Computed values

compound & system & method & remark & initial-state O 1s binding-energy shift (relative to its element's mean in the defect-free film) [eV] & initial-state O 1s binding-energy shift (relative to the same atom without the defect) [eV] \\
\hline
amorphous In-Ga-Zn oxide (In:Ga:Zn = 1:1:4) & O atom (bonded to 2 In and 2 Zn; 2.58 Å from the defect) at an O vacancy (charge +2; the missing O was bonded to 1 In, 1 Ga and 2 Zn; nearest metals Zn at 2.6 Å, In at 2.6 Å, Ga at 2.7 Å, Zn at 2.8 Å and Ga at 3.2 Å) & r2SCAN meta-GGA & not checked against measurements; a learned potential made the glass; without the cell's charged background, about 0.2 eV higher per unit of positive charge; with the core hole its sign may differ & 1.32 & 0.53 \\
amorphous In-Ga-Zn-O (In:Ga:Zn = 2:3:1) & O atom (bonded to 2 Ga and 1 Zn; 1.67 Å from the defect) at interstitial H (charge +1; as a hydroxyl; nearest metals Ga at 2.4 Å, Ga at 2.5 Å, Ga at 2.6 Å, In at 2.8 Å and Zn at 2.8 Å) & r2SCAN meta-GGA & not checked against measurements; a learned potential made the glass; without the cell's charged background, about 0.2 eV higher per unit of positive charge; with the core hole its sign may differ & 0.19 & 0.23 \\
indium zinc oxide (amorphous, 5 In per 1 Zn) & O atom (of a hydroxyl; neighbours In at 2.19 Å (which has 5 O), In at 2.22 Å (6 O), In at 2.44 Å (6 O); H at 0.984 Å; 0.98 Å from the defect) at interstitial H (charge -1; as a hydroxyl; nearest metals In at 2.5 Å, In at 2.6 Å, In at 2.6 Å, In at 2.8 Å and In at 2.9 Å) & r2SCAN meta-GGA & not checked against measurements; a learned potential made the glass; it may ionize in a larger cell; metals trap two of the electrons, and in HSE06 such forms are almost never as stable as charge +1; without the cell's charged background, about 0.2 eV higher per unit of positive charge; with the core hole its sign may differ & 0.57 & -0.03 \\
amorphous Ga-Zn oxide (Ga:Zn = 1:5) & O atom (bonded to 1 Ga and 2 Zn; 2.98 Å from the defect) at interstitial H (charge -1; as a hydroxyl; nearest metals Ga at 2.2 Å, Ga at 2.5 Å, Zn at 2.6 Å, Zn at 2.6 Å and Zn at 2.9 Å) & r2SCAN meta-GGA & not checked against measurements; a learned potential made the glass; it may ionize in a larger cell; metals trap two of the electrons, and in HSE06 such forms are almost never as stable as charge +1; without the cell's charged background, about 0.2 eV higher per unit of positive charge; with the core hole its sign may differ & -0.17 & -0.04 \\
indium zinc oxide (amorphous, 1 In per 3 Zn) & O atom (bonded to 2 In and 2 Zn; 2.89 Å from the defect) at an O vacancy holding two H (charge 0; as two H on metals; the missing O was bonded to 3 In and 1 Zn; nearest metals In at 1.7 Å, Zn at 2.3 Å, In at 2.4 Å, In at 2.7 Å and In at 3.6 Å) & r2SCAN meta-GGA & not checked against measurements; a learned potential made the glass; with the core hole its sign may differ & -0.07 & -0.03 \\
gallium zinc oxide (amorphous, 2 Ga per 1 Zn) & O atom (bonded to 2 Ga and 1 Zn; 2.90 Å from the defect) at interstitial H (charge +1; as a hydroxyl; nearest metals Ga at 2.4 Å, Ga at 2.5 Å, Zn at 2.5 Å, Ga at 2.6 Å and Ga at 3.4 Å) & r2SCAN meta-GGA & not checked against measurements; a learned potential made the glass; includes a lasting rearrangement of the glass; without the cell's charged background, about 0.2 eV higher per unit of positive charge; with the core hole its sign may differ & 0.14 & -0.36 \\
indium gallium oxide (amorphous, 1 In per 5 Ga) & O atom (bonded to 3 Ga; 1.75 Å from the defect) at an O vacancy holding two H (charge +2; as one H on metal and a hydroxyl; the missing O was bonded to 3 Ga; nearest metals Ga at 1.9 Å, Ga at 2.2 Å, Ga at 2.3 Å, In at 3.5 Å and Ga at 3.7 Å) & r2SCAN meta-GGA & not checked against measurements; a learned potential made the glass; without the cell's charged background, about 0.2 eV higher per unit of positive charge; with the core hole its sign may differ & 1.01 & 0.24 \\
amorphous In-Ga-Zn-O (In:Ga:Zn = 1:2:1) & O atom (bonded to 3 Ga; 3.31 Å from the defect) at an O vacancy with one H 2.3 Å away (charge -1; as H on metal; the missing O was bonded to 1 In, 2 Ga and 1 Zn; the metals nearest to the vacant site are Ga at 1.6 Å, In at 1.7 Å, Ga at 2.5 Å, Zn at 2.6 Å and In at 3.7 Å) & r2SCAN meta-GGA & not checked against measurements; a learned potential made the glass; metals trap two of the electrons, and in HSE06 such forms are almost never as stable as charge +1; without the cell's charged background, about 0.2 eV higher per unit of positive charge; with the core hole its sign may differ & -0.28 & -0.29 \\
amorphous In-Ga-Zn-O (In:Ga:Zn = 3:1:2) & O atom (bonded to 1 In, 1 Ga and 1 Zn; to 1 Ga and 2 Zn without the defect; 2.56 Å from the defect) at an O vacancy holding two H (charge 0; as two H on metals; the missing O was bonded to 2 In, 1 Ga and 1 Zn; nearest metals In at 2.0 Å, In at 2.2 Å, Ga at 2.3 Å, Zn at 2.8 Å and Ga at 3.3 Å) & r2SCAN meta-GGA & not checked against measurements; a learned potential made the glass; includes a lasting rearrangement of the glass; with the core hole its sign may differ & -0.67 & 0.00 \\
amorphous In-Ga-Zn-O (In:Ga:Zn = 1:1:2) & O atom (bonded to 1 In, 1 Ga and 2 Zn; 2.94 Å from the defect) at an O vacancy (charge +2; the missing O was bonded to 4 Zn; nearest metals Zn at 1.9 Å, Zn at 2.2 Å, Zn at 2.4 Å, Zn at 2.7 Å and Zn at 2.9 Å) & r2SCAN meta-GGA & not checked against measurements; a learned potential made the glass; without the cell's charged background, about 0.2 eV higher per unit of positive charge; with the core hole its sign may differ & 0.16 & -0.16 \\
amorphous In-Ga-Zn-O (In:Ga:Zn = 4:1:1) & O atom (bonded to 3 In and 1 Zn; 3.46 Å from the defect) at an O vacancy with one H 3.6 Å away (charge -1; as H on metal; the missing O was bonded to 2 In, 1 Ga and 1 Zn; the metals nearest to the vacant site are Zn at 1.8 Å, In at 1.8 Å, Zn at 2.5 Å, In at 2.7 Å and In at 3.5 Å) & r2SCAN meta-GGA & not checked against measurements; a learned potential made the glass; it may ionize in a larger cell; metals trap two of the electrons, and in HSE06 such forms are almost never as stable as charge +1; without the cell's charged background, about 0.2 eV higher per unit of positive charge; with the core hole its sign may differ & 0.40 & -0.20 \\
gallium zinc oxide (amorphous, 1 Ga per 2 Zn) & O atom (bonded to 4 Zn; 3.00 Å from the defect) at interstitial H (charge +1; as a hydroxyl; nearest metals Zn at 2.2 Å, Ga at 2.5 Å, Zn at 2.5 Å, Zn at 2.9 Å and Ga at 3.0 Å) & r2SCAN meta-GGA & not checked against measurements; a learned potential made the glass; without the cell's charged background, about 0.2 eV higher per unit of positive charge; with the core hole its sign may differ & 0.38 & 0.37 \\
amorphous In-Ga-Zn oxide (In:Ga:Zn = 1:4:1) & O atom (bonded to 1 In, 1 Ga and 1 Zn; 3.13 Å from the defect) at an O vacancy holding two H (charge +2; as one H on metal and a hydroxyl; the missing O was bonded to 1 In, 1 Ga and 1 Zn; nearest metals Ga at 2.1 Å, Zn at 2.2 Å, In at 2.7 Å, Ga at 2.8 Å and Zn at 3.1 Å) & r2SCAN meta-GGA & not checked against measurements; a learned potential made the glass; without the cell's charged background, about 0.2 eV higher per unit of positive charge; with the core hole its sign may differ & -0.20 & 0.34 \\
indium zinc oxide (amorphous, 1 In per 2 Zn) & O atom (bonded to 2 In and 3 Zn; 3.25 Å from the defect) at an O vacancy holding one H (charge +1; as H on metal; the missing O was bonded to 4 Zn; nearest metals Zn at 1.9 Å, Zn at 1.9 Å, Zn at 2.4 Å, Zn at 3.1 Å and Zn at 3.2 Å) & r2SCAN meta-GGA & not checked against measurements; a learned potential made the glass; without the cell's charged background, about 0.2 eV higher per unit of positive charge; with the core hole its sign may differ & 0.18 & 0.01 \\
gallium zinc oxide (amorphous, 5 Ga per 1 Zn) & O atom (bonded to 3 Ga; 3.44 Å from the defect) at an O vacancy (charge 0; the missing O was bonded to 3 Ga; nearest metals Ga at 1.4 Å, Ga at 1.6 Å, Ga at 2.6 Å, Ga at 3.3 Å and Ga at 3.3 Å) & r2SCAN meta-GGA & not checked against measurements; a learned potential made the glass; includes a lasting rearrangement of the glass; with the core hole its sign may differ & -0.18 & -0.20 \\
amorphous In-Ga-Zn-O (In:Ga:Zn = 2:1:3) & O atom (bonded to 2 In and 2 Zn; 2.61 Å from the defect) at an O vacancy holding one H (charge +1; as H on metal; the missing O was bonded to 3 In and 1 Zn; nearest metals In at 2.0 Å, In at 2.1 Å, Zn at 2.5 Å, In at 2.6 Å and Zn at 3.2 Å) & r2SCAN meta-GGA & not checked against measurements; a learned potential made the glass; without the cell's charged background, about 0.2 eV higher per unit of positive charge; with the core hole its sign may differ & 0.09 & 0.34 \\